First-principles data

Ni6AuAg3In2 in P3m1 by HSE => density of states within about 0.4 eV of the Fermi level 0.485 states/eV per atom
SrCaHf2O6 in Imm2 by DD-r2SCANH => calculated widest gap near the Fermi level 6.817 eV, calculated gap between filled and empty levels 6.817 eV
Ga6P5Sb in Cm by HSE => volume 21.7 Å³/atom
ScWN3 in P21/m, (001)-oriented surface, 15.0 Å film by MS2 => electron affinity 3.55 eV
Ga5P4Sb in Cm, Sn substituting for Ga (site 3 of 5), 1 in 15 by r2SCAN+rVV10 => substitution energy 1.90 eV
SrSn5 in Immm by r²SCAN => lattice constant a 4.552 Å, lattice constant b 7.122 Å, lattice constant c 10.93 Å, density 6.383 g/cm³, mean distance to the nearest neighbour 3.102 Å, shortest distance between two atoms 2.950 Å
BeZn2TeSe2 in Cm by HSE => density 5.140 g/cm³, mean distance to the nearest neighbour 2.399 Å, lattice constant a 20.89 Å, lattice constant b 4.015 Å, lattice constant c 6.946 Å, β of the conventional cell 109.4 °
YAlO3 in Pmc21 by vdW-DF (remark: doubtful) => hole mass (harmonic mean over directions) 1.020 m_e
Zn5SSe2Te2 in Cm, As substituting for Se (site 1 of 2), 1 in 6 by HSE (remark: doubtful: it includes the strain energy of another functional's geometry) => substitution energy 2.28 eV
Ca2Ni in Cmcm by LDA => calculated band gap 0.00 eV
Pt5Pd2Zn in Pbam, Ag_Pd, 1 in 8 by r²SCAN => substitution energy 0.34 eV
Mg2CoAs2O8 in P-1 by HSE => net magnetic moment 0.23 μB/atom